Simulation summary

According to PBEsol ΔSCF on r2SCAN+rVV10 geometries, a surface Zn atom (bonded to 3 O, and to O of the adsorbate; 1.3 Å below the adsorbate-free surface's top heavy atom) beside intact adsorbed MeOH on hydroxylated wurtzite ZnO(0001) (5.6 bridging OH/nm²) (surface concentration Γ = 0.92 nm⁻²) (remark: the slab has an unscreened polarization field; the slab's own field lowers the top's lines by roughly 0.2 eV against the substrate's; a bond of the surface opens) has a core-level Zn 2p3/2 binding-energy shift (relative to the substrate's own line) of 0.50 eV. At the PBEsol ΔSCF on r2SCAN+rVV10 geometries level, a surface Zn atom (bonded to 3 O, and to O of the adsorbate; 2.7 Å below the adsorbate-free surface's top heavy atom) beside intact adsorbed H2O2 on bare a-InGaZnO4 (surface concentration Γ = 0.86 nm⁻²) (remark: its lab check passed, but had no case like this; one small patch, and a learned potential made the glass; at best metastable, as a reacted form is lower) shows a core-level Zn 2p3/2 binding-energy shift (relative to the substrate's own line) of 0.14 eV. According to PBEsol ΔSCF on r2SCAN+rVV10 geometries, a Zn atom (in C2H5Zn; bonded to C, and to 3 Al of the surface) of reacted ZnEt2 (split into C2H5Zn (on Al) and C2H5 (on Al)) on clean (111) surface of aluminum (surface concentration Γ = 0.91 nm⁻²) (remark: not checked against measurements; other products may be lower) has a core-level Zn 2p3/2 binding-energy shift (relative to Zn bonded to 2 C in gaseous ZnEt2, after adding the adsorbate-free surface's work function) of -2.85 eV. According to r2SCAN ΔSCF on r2SCAN+rVV10 geometries, a Zn atom (in Cl3HfOZn; bonded to O, and to O of the surface) of the adsorbed product of the step Zn-O-H* + HfCl4 → Zn-O-HfCl3* + HCl (earlier: ZnMe2 binds at O-H and loses Me as CH4, then H2O replaces the grafted group's Me with OH, releasing CH4) on (101) surface of α-cristobalite SiO2 with a single-silanol density of 4.9 nm⁻² (surface concentration Γ = 0.61 nm⁻²) (remark: not checked against measurements; the product may have lower forms) has a core-level Zn 2p3/2 binding-energy shift (relative to Zn bonded to 2 C in gaseous ZnMe2) of -0.45 eV, an initial-state part of the Zn 2p3/2 shift (relative to Zn bonded to 2 C in gaseous ZnMe2) of -0.02 eV and a final-state (screening) part of the Zn 2p3/2 shift (relative to Zn bonded to 2 C in gaseous ZnMe2) of -0.43 eV. According to RPBE ΔSCF on r2SCAN+rVV10 geometries, a Zn atom (bonded to 2 C, and to 4 Mo of the surface) of intact adsorbed ZnEt2 on clean (110) surface of molybdenum (surface concentration Γ = 0.89 nm⁻²) (remark: not checked against measurements; at best metastable, as a reacted form is lower) has a core-level Zn 2p3/2 binding-energy shift (relative to Zn bonded to 2 C in gaseous ZnEt2, after adding the adsorbate-free surface's work function) of -2.64 eV. At the PBEsol ΔSCF on r2SCAN+rVV10 geometries level, a Zn atom (in C2H5Zn; bonded to C, and to As of the surface) of reacted ZnEt2 (split into C2H5Zn (on As) and C2H5 (on Ga)) on pristine GaAs(110) (surface concentration Γ = 0.74 nm⁻²) (remark: not checked against measurements; other products may be lower) shows a core-level Zn 2p3/2 binding-energy shift (relative to Zn bonded to 2 C in gaseous ZnEt2) of -1.16 eV. At the PBEsol ΔSCF on r2SCAN+rVV10 geometries level, a Zn atom (in C2H5Zn; bonded to C, and to 2 N of the surface) of the adsorbed product of the step N-H* + ZnEt2 → N-ZnEt* + C2H6 on β-Si3N4(0001) (6.0 NH2/nm², 6.0 NH/nm²) (surface concentration Γ = 0.67 nm⁻²) (remark: not checked against measurements; the product may have lower forms) shows a core-level Zn 2p3/2 binding-energy shift (relative to Zn bonded to 2 C in gaseous ZnEt2) of -3.11 eV. At the PBEsol ΔSCF on r2SCAN+rVV10 geometries level, a Zn atom (in CH3Zn; bonded to C, and to Co of the surface) of reacted ZnMe2 (split into CH3Zn (on Co) and CH3 (on Si)) on bare CoSi2(111) slab whose topmost trilayer is Si–Co–Si (surface concentration Γ = 0.91 nm⁻²) (remark: not checked against measurements; other products may be lower) shows a core-level Zn 2p3/2 binding-energy shift (relative to Zn bonded to 2 C in gaseous ZnMe2, after adding the adsorbate-free surface's work function) of -2.20 eV.